Computed values

Within r2SCAN, tetragonal HgCdSTe in #123 is found to have a volume per atom of 24.6 Å3/atom. Ba4GeSeTe4 in R3m was studied in PW91, where its volume per atom equals 38.9 Å3/atom. MgZnO2 in Cmmm (started as Cmmm (form 1)) was studied in rigid-ion Morse (force field), where its volume per atom equals 12.4 Å3/atom. trigonal TiZrHfO$_6$ in #156 was studied in PBE, where its volume per atom equals 10.5 Å3/atom.